Cu diffusion along the coincidence interface of Ru(0001) with O-terminated α-quartz SiO2(0001), domain-matched at 13:4 surface unit cells, 13.9° twist, SiO2 carrying strains of -0.9% and -0.9%; r²SCAN (remark: this method missed its lab check; an idealized interface); Em of the substitutional Cu–Ru vacancy pair along [2-1-10]: 2.40 eV; Em of the substitutional Cu–Ru vacancy pair along [01-10]: 2.40 eV; Cu interstitial(cy) migration barrier along [2-1-10]: 0.86 eV; Cu interstitial(cy) migration barrier along [01-10]: 0.86 eV